Simulation summary

Formula, Space group, Case, Functional, Remark, Result
lanthanum scandium hydride LaScH4, R-3m, "neutral vacant Sc site (Va_Sc), supercell size: 24 atoms", GGA-PBE, -, average DOS within approximately ±0.4 eV of the Fermi level 0.266 states/eV per atom
BiSb3S2Te4, Cm, "neutral Bi-on-Te antisite (Bi_Te) (site 3 of 4), relative to the pure elements, supercell of 30 atoms", PBE+D3, doubtful: it includes the strain energy of another functional's geometry, energy of formation 1.0 eV
strontium lanthanum gallium oxide SrLaGaO4, I4mm, "substitutional Pb impurity at the Ga site (Pb_Ga), 1 out of 5", GGA-PBEsol, -, a-axis length 3.938 Å; lattice constant c 12.62 Å; mean distance between the dopant and its 6 nearest neighbours 2.263 Å; atomic volume change ΔΩ/Ω0 6.324 %
Li-In compound Li3In, Fm-3m, "(110)-oriented surface, t_film = 4.7 Å", WC, -, vacuum work function 3.1 eV
wurtzite SiGe, P63mc, "(10-10) surface, 3.4 Å film, hydrogen-capped", PBE0@PBE, -, ionization potential (IP) 5.6 eV
ordered In0.25Ga0.75Te, P3m1, -, rev-vdW-DF2, -, average DOS within approximately ±0.4 eV of the Fermi level 0.040 states/eV per atom
Y-Ag-Au-In compound YAgAu3In, R3m, -, LDA, -, theoretical band gap 0.0 eV
(11-20) Pb2CGe surface, R3m, t_film = 6.1 Å, GGA-PBEsol, "doubtful: the cells may differ in a second way, such as a distortion that only some of them made, so their differences needn't come from the stated change", average DOS within approximately ±0.2 eV of the Fermi level 0.329 states/eV per atom
copper indium telluride CuInTe2, P3m1, -, GGA-PBE, -, lowest optical phonon frequency at Γ (imaginary shown as negative) 26.20 cm^-1
SnPt2S2Se4, C2, "2D form, 2-layer", LDA, -, electron affinity 4.8 eV
tantalum niobium oxide TaNbO5, P21/m, "(010)-oriented surface, t_film = 9.6 Å", GGA-PBE, -, mean nearest-neighbor separation 1.876 Å; slab thickness between the outermost nuclei 8.677 Å; smallest interatomic separation 1.780 Å
ordered TaAs0.75P0.25, C2, "substitutional Sb impurity at the As site (Sb_As) (site 2 of 2), 1 out of 12", GGA-PBEsol, doubtful, theoretical energy gap between occupied and unoccupied states 0.070 eV
SnGeSSe, Pmc21, -, rev-vdW-DF2, -, mean atomic volume 24 A^3/atom
Zr4S5O3, Pm, -, r2SCAN+D3(BJ)-ATM, -, harmonic average of the effective mass of holes over crystal directions 0.671 mₑ
B2 ZrRu, -, -, GGA-PBE, -, average DOS within approximately ±0.2 eV of the Fermi level 0.312 states/eV per atom; ⟨vF⟩ 7.092 10⁵ m/s
tantalum niobium nitride TaNb5N6, P-62m, "(10-10)-oriented surface, t_film = 4.4 Å", RPBE, -, theoretical band gap 0.0 eV